Computed values

Compound & Symmetry & Case & Functional & Result & experiment \\
\hline
TaN & - & (11-20) film, about 7 Å thick & r²SCAN & density of states within about 0.2 eV of the Fermi level 0.491 states/eV per atom & - \\
hafnon (hafnium silicate) & - & (110) surface plane, 7.0 Å slab & PBE & ionization potential 7.83 eV & - \\
ThCu2Si2 & I4/mmm & (100) surface, 8.2 Å film & PBEsol & density of states within about 0.2 eV of the Fermi level 0.488 states/eV per atom & - \\
osbornite (titanium nitride) & - & (110) surface plane, 7.4 Å slab & WC & work function 2.86 eV & TiN (Fm-3m): work function 3.75 eV \\
Si₅Sn(010) surface & Imm2, orthorhombic & 11.9 Å thick hydrogen-passivated film & PBEsol & electron affinity 3.76 eV & - \\
PdSn & - & thin (010)-oriented layer, thickness ~8 Å, Au replacing the outermost Pd atoms & PBE & density of states within about 0.2 eV of the Fermi level 0.412 states/eV per atom & - \\
Pb₄S₂Se₃Sn(112̄0) surface & R3̄m, rhombohedral & 6.5 Å slab & PBE & ionization potential 4.09 eV & - \\
ZnSiN2 & R3m & (11-20) surface, 4.6 Å film & optB88-vdW & ionization potential 5.63 eV & - \\